First-principles data

Within PBEsol, Hg4ZnSeTe4(11-20) surface (space group #160) (6.7 Å thick film) is found to have an average distance from each atom to its closest neighbor of 2.672 angstrom, a film thickness measured between the outermost atomic centers of 5.050 angstrom and a shortest interatomic distance of 2.576 angstrom.
InGaP2(11-20) surface (space group #156) (4.0 Å thick film) was studied in r2SCAN, where its average distance from each atom to its closest neighbor equals 2.339 angstrom, its film thickness measured between the outermost atomic centers equals 2.604 angstrom and its shortest interatomic distance equals 2.286 angstrom.
Within PBEsol, a sheet of ScInSb4Se8Br2 is found to have an average distance from each atom to its closest neighbor of 2.664 angstrom, a distance between the outermost atomic planes of 5.575 angstrom, a lattice constant a of 3.932 angstrom, a cell parameter along the b axis of 17.50 angstrom, a mean bond length at the In site for 6-fold coordination of 2.766 angstrom and a mean bond length at the Sc site for 6-fold coordination of 2.715 angstrom.
Within PBEsol, the (10-11) surface of PtTe (space group R-3m) (6.8 Å film) is found to have an average distance from each atom to its closest neighbor of 2.586 angstrom, a film thickness measured between the outermost atomic centers of 4.923 angstrom and a shortest interatomic distance of 2.547 angstrom.